Formula	Space group	Functional	Result
CaMgAg4In2	R-3m	r²SCAN	states at the Fermi level per eV per atom of its element (Ca 3d) 0.47; states at the Fermi level per eV per atom of its element (Ag 4d) 0.046; states at the Fermi level per eV per atom of its element (In 5s) 0.050; states at the Fermi level per eV per atom of its element (In 5p) 0.65
TaFeNiIr	Pmmm	r²SCAN	shear modulus 126 GPa; Young's modulus 323 GPa; Poisson ratio 0.28; density 15.2 g/cm³; hydrostatic bulk modulus 246 GPa; universal anisotropy index 0.76
ordered CaMg0.5Zn1.5Au2	P-4m2	r²SCAN	states at Fermi level with spin-orbit coupling 0.37 per eV per atom
BaPd3Zn9	C2/m	r²SCAN	field gradient Vzz (Ba) 8.96 ×10²¹ V/m²; field gradient's asymmetry (Ba) 0.02; quadrupole coupling size (Ba) 51.1 MHz; highest NQR line (Ba) 25.6 MHz
Ba2CdPoO6	Fm-3m	r²SCAN	nearest neighbours (Po–O) 2.04 Å; nearest neighbours (Cd–O) 2.23 Å; nearest neighbours (Ba–O) 3.02 Å
LiGdUF8	I-4	r²SCAN+U shifted to the HSE06 gap	onset of direct absorption at 1 per μm 4.85 eV; theoretical onset above band gap 1.39 eV; onset of direct absorption at 10 per μm 7.10 eV; direct absorption at 589 nm 0.00 per μm; efficiency of an ideal solar cell 0.5 μm thick by direct absorption 0.1 %
U3Ni3Sb4	I-43d	r²SCAN	formation energy -0.65 eV per atom
Er3Os	Pnma	r²SCAN	shear modulus 34.1 GPa; Young's modulus 88.6 GPa; Poisson ratio 0.30; density 11.3 g/cm³; hydrostatic bulk modulus 73.1 GPa; universal anisotropy index 0.26